Computed values

## Sn2SiSe3S (space group Cm)
HSE06 hybrid DFT results
theoretical E_gap: 1.24 eV

## MnCoNi2 (space group I4/mmm)
DFT (PBEsol) results
DOS near EF (about ±0.2 eV): 1.373 states/eV per atom
average electron speed at the Fermi level: 1.983 10⁵ m/s
spin polarization around the Fermi energy: 30.38 %
arithmetic mean of the Voigt and Reuss shear moduli: 106.2 GPa
Young's modulus (Voigt–Reuss–Hill average): 270.6 GPa
c11: 255.8 GPa

## MgAl2O4 (space group Cmcm)
GW (G0W0 from r2SCAN) results
theoretical maximum bandgap in the neighbourhood of the Fermi energy: 8.243 eV
theoretical HOMO-LUMO energy gap ΔEHL: 8.243 eV

## TaPd (space group P4/nmm)
DFT (PBEsol) results
DOS near EF (about ±0.4 eV): 0.603 states/eV per atom

## Cd4HgTe5 (space group Cm)
DFT (PBEsol) results
E_form: -0.33 eV/atom

## (001)-oriented ScFe4Si2 surface (space group P4_2/mnm), 9.3 Å film
HSE06 hybrid DFT results
theoretical E_gap: 0.00 eV

## La4Co2PdAuC2 (space group I4/mmm)
r2SCAN meta-GGA results
cell volume per atom: 20.7 A^3/atom

## ordered In0.5Ga0.5Se0.5Te0.5 (space group P3m1), freestanding sheet, 2 layers
HSE06+D3 results
mean nearest-neighbour (NN) spacing: 2.626 angstrom
thickness between the outermost atoms: 13.79 angstrom
average interlayer spacing: 8.637 angstrom

## (001)-oriented V4Rh surface (space group C2/m), 15.7 Å film
rev-vdW-DF2 results
DOS near EF (about ±0.2 eV): 1.081 states/eV per atom

## KNaRu2O6 (space group C2/c), Sr substituting for K, 1 in 4
HSE06 hybrid DFT results
remark: not the ground state
lattice parameter a: 7.987 angstrom
cell parameter along the b axis: 13.40 angstrom
unit cell dimension c: 7.032 angstrom
mean distance between the dopant and its 6 nearest neighbours: 2.569 angstrom
change in cell volume per atom: -3.418 %

## Zr2TiGe2 (space group P4/mbm)
HSE06 hybrid DFT results
DOS near EF (about ±0.2 eV): 0.621 states/eV per atom

## NaSrAs (space group F-43m), (110) surface, 10.1 Å film
HSE06 hybrid DFT results
mean nearest-neighbour (NN) spacing: 3.038 angstrom
slab thickness d between the centres of the outermost atoms: 7.515 angstrom
shortest interatomic distance: 3.009 angstrom